Simulation summary

ThCs2I6(111) (Fm-3m), 20.6 Å slab / HSE03 / theoretical lowest direct bandgap 3.872 eV
AlB3N4 (R3m), (11-20) surface, 5.4 Å film / HSE12 / theoretical lowest direct bandgap 4.856 eV
CdHgS2 (Pmc21), (010) surface, 7.2 Å film / vdW-DF3-opt2 / theoretical lowest direct bandgap 0.951 eV
Ge4Se3Te (P21/m), sheet, 2 layers / DFT (r2SCAN) / theoretical lowest direct bandgap 1.220 eV